| crystal | space group | theory | piezoelectric stress coefficient e_33 maximized over crystal orientation [C m⁻²] | largest longitudinal piezoelectric charge coefficient [pC/N] | maximum shear piezoelectric charge constant [pC/N] | magnitude of the hydrostatic piezoelectric strain constant [pC/N] | piezoelectric voltage constant g_33 maximized over crystal orientation [mV m/N] | max. thickness-mode k² [%] |
|---|---|---|---|---|---|---|---|---|
| CaLaMgNbO6 | Cm | r2SCAN | 0.89 | 7.1 | 19.6 | 1.7 | 16.3 | 0.7 |
| CdZnTe₂ | P3m1, trigonal | r²SCAN+rVV10 and r²SCAN | 0.17 | 5.0 | 9.6 | 0.8 | 54.6 | 0.5 |
| LaBiO3 | R3c | r2SCAN | 2.54 | 84.4 | 157 | 21.7 | 186 | 31.2 |
| ScHfWO6 | P42nm | r²SCAN+U and HSE06 | 0.28 | 0.8 | 1.5 | 1.3 | 2.7 | 0.1 |